First-principles data

compound	space group	functional	result
AlOI	Pmmn	r2SCAN	optical permittivity ε$_{opt}$ 4.18
hexagonal YAgO$_2$	P6$_3$/mmc	HSE06	average volume per atom 14.3 Å³/atom
CaLaH5	I41md	r2SCAN	enthalpy of formation -0.66 eV/atom
rhombohedral Bi$_2$SI	R$\bar{3}$m	rev-vdW-DF2	average volume per atom 33.3 Å³/atom
orthorhombic NaInF$_4$	Cmc2$_1$	PBE	total magnetic moment per atom 0.00 μB/atom
hexagonal WAl$_5$	P6$_3$22	PBEsol	square-wire resistivity ρ (w = 8 nm, T = 300 K) 35.0 μΩ·cm
CuNbO2	P-6m2	HSE06	computed electronic band gap 1.29 eV
KSr3PaO6	R-3c	r2SCAN	average volume per atom 16.9 Å³/atom
monoclinic BiAuO$_2$	C2/m	r2SCAN	density 10.27 g cm⁻³; E$_{coh}$ 3.61 eV/atom
Tb3S4	I-43d	r2SCAN	enthalpy of formation -2.31 eV/atom
cubic MgPdAs	F$\bar{4}$3m	PBEsol	density 6.26 g cm⁻³; density of states at the Fermi level 0.44 per eV per atom
tetragonal TiCuSiAs	P4/nmm	PBEsol	bulk resistivity at room temperature 27.6 μΩ·cm
cubic Sr$_2$LuSbO$_6$	Fm$\bar{3}$m	r2SCAN, of the electrons alone, at long wavelengths	refractive index n 1.930; linear birefringence 0.000
orthorhombic AgBiSeCl2	Cmcm	r2SCAN+D4	enthalpy of formation -0.76 eV/atom
tetragonal Y$_2$ScZrSb$_2$	P$\bar{4}$m2	r2SCAN	enthalpy of formation -0.98 eV/atom
rhombohedral InSbTe$_2$	R$\bar{3}$m	r2SCAN	enthalpy of formation -0.20 eV/atom